Calculated properties

Compound & Space group & Case & Theory & Result & measured \\
\hline
marcasite-type RuN$_{2}$ & - & Au atom occupying a Ru lattice site, sublattice concentration 1/8 & r2SCAN meta-GGA & lattice constant a 4.075 Å; lattice constant b 4.906 Å; lattice constant c 2.769 Å; mean distance from the doped site to its 6 nearest neighbours 2.232 Å; change in volume per atom 2.776 % & - \\
rocksalt TiC & - & Ag atom occupying a Ti lattice site, sublattice concentration 1/16 & r2SCAN meta-GGA & lattice constant a 4.345 Å; mean distance from the doped site to its 6 nearest neighbours 2.256 Å; change in volume per atom 1.176 % & - \\
D022 NbPd$_{3}$ & - & Pb atom occupying a Nb lattice site, sublattice concentration 1/9 & r2SCAN meta-GGA & lattice constant a 3.923 Å; lattice constant c 8.028 Å; mean distance from the doped site to its 12 nearest neighbours 2.862 Å; change in volume per atom 1.133 % & - \\
RuPt & P4/nmm & - & r2SCAN meta-GGA & lattice constant a 2.712 Å; lattice constant c 7.822 Å & - \\
SiO2 & Ibam & Se substituting for O (site 1 of 2), 8.33% Se & HSE06 hybrid DFT & lattice constant a 5.417 Å; lattice constant b 10.95 Å; lattice constant c 8.987 Å; mean distance from the doped site to its 2 nearest neighbours 2.213 Å; change in volume per atom 8.783 % & - \\
chalcopyrite AgGaSe$_{2}$ & - & - & HSE06 hybrid DFT & lattice constant a 6.028 Å; lattice constant c 11.06 Å & a = 5.985, c = 10.9 Å (chalcopyrite, 298 K) \\
MoRu$_{10}$Co & R$\bar{3}$, rhombohedral & Ir atom occupying a Co lattice site, sublattice concentration 1/4 & r2SCAN meta-GGA & lattice constant a 4.660 Å; lattice constant c 25.90 Å; mean distance from the doped site to its 12 nearest neighbours 2.691 Å; change in volume per atom 0.583 % & - \\
ZrAu & P4/nmm, tetragonal & Ag atom occupying an Au lattice site, sublattice concentration 1/16 & r2SCAN meta-GGA & lattice constant a 3.536 Å; lattice constant c 6.371 Å; mean distance from the doped site to its 14 nearest neighbours 3.133 Å; change in volume per atom 0.006 % & - \\